According to GGA-PBEsol, MnFe2Ni9 in P-3m1 (-1.5% biaxial strain in the (0001) plane) has a strain normal to the (0001) plane of 0.854 %.

At the LDA level, In2NSb in No. 156 shows a volume of 23 Å³ per atom.

At the GGA-PBE level, CoTi3Si8 in No. 221 shows a density of 3.562 g/cm³, a mean distance to the nearest neighbour of 2.340 Å, a lattice constant a of 5.840 Å and a mean distance from the Ti site to its 8 nearest neighbours of 2.639 Å.

According to RPBE, InAu4Sb in No. 216 (under 2 GPa) has a volume of 21 Å³ per atom.

At the PET-OMat-S (machine-learned potential) level, ordered In0.875Al0.125P0.25As0.75 in No. 6 (under 6 GPa) shows a volume of 26 Å³ per atom.

At the GGA-PBE level, KH2PO3S in No. 8 (+2% isotropic strain within the (100) plane) shows a calculated smallest direct gap of 4.729 eV.

According to PET-OMAD-S (machine-learned potential), ordered W0.375Mo0.625N in No. 164 has a lowest optical phonon at the zone centre (negative if imaginary) of -150.4 cm⁻¹.

At the GGA-PBEsol level, ordered InGa0.5Al0.5S3 in No. 187 shows an elastic Debye temperature of 327.2 K.

At the GGA-PBEsol level, VNbTi2N4 in No. 160 (+3% isotropic strain within the (10-10) plane) shows a calculated band gap of 0.0 eV.

At the SevenNet-0 (machine-learned potential) level, HfPbO4 in P-4m2 (at 5 GPa) shows a volume of 12 Å³ per atom.

According to GGA-PBE, Zn2SeTe in P-4m2 has a calculated smallest direct gap of 0.895 eV. When ZnSe0.5Te0.5 (alloy, F-43m) is measured, the band gap is 2.12 eV.

According to PW91, Fe4LaSb12 in No. 204 (+0.75% isotropic strain within the (111) plane) has a density of states within about 0.4 eV of the Fermi level of 0.360 states/eV per atom.

According to AM05, BaS2 in No. 15 (remark: doubtful) has a hole mass (harmonic mean over directions) of 1.498 m_e.

At the GGA-PBE level, ordered Ge0.25Si0.75 in No. 160 (+4.5% isotropic strain within the (0001) plane) shows a volume of 23 Å³ per atom.

At the HSE06@PBE level, Ga6ZnSiN8 in No. 111 (strained +3.6% in shear between [110] and [001]) shows a calculated band gap of 3.1 eV.

At the GGA-PBEsol level, Ni5CoPtMn in No. 47 shows a lattice constant a of 3.580 Å, a lattice constant b of 5.001 Å, a lattice constant c of 5.030 Å, a density of 11.11 g/cm³ and a mean distance to the nearest neighbour of 2.481 Å.

According to r²SCAN+SOC, ordered Hf0.75Ti0.25O2 in No. 121 has a mean electron effective mass of 3.02 electron masses.

At the PET-OMAD-S (machine-learned potential) level, Sn6CuTi10 in No. 162 shows a volume of 18 Å³ per atom.

At the GGA-PBEsol level, WSnLi2O6 in No. 83 shows a lattice constant a of 5.375 Å, a lattice constant c of 3.889 Å, a density of 6.094 g/cm³ and a mean distance to the nearest neighbour of 2.002 Å.

According to GGA-PBE, AsInS2Te in No. 44 (in the ScInS2Te lattice) has a mean distance to the nearest neighbour of 2.544 Å and a mean distance from the As site to its 4 nearest neighbours of 2.580 Å.

At the MACE-MPA-0 (machine-learned potential) level, Sr3Zr2TiO9 in Cmmm (+0.75% shear strain between [010] and [100]) shows an energy relative to the unstrained cell of 0.165 meV/atom and a shear stress of 0.536 GPa.

At the GGA-PBEsol level, ordered LiTa0.5Nb0.5O3 in No. 148 (+1.6% isotropic strain within the (0001) plane) shows a strain normal to the (0001) plane of -1.145 %.

At the PET-OMat-S (machine-learned potential) level, Ge2BiGa3S8 in No. 21 shows a lowest optical phonon at the zone centre (negative if imaginary) of -140.2 cm⁻¹.

According to LDA, Ga3AlSb4 in Pmm2 has a calculated smallest direct gap of 0.193 eV.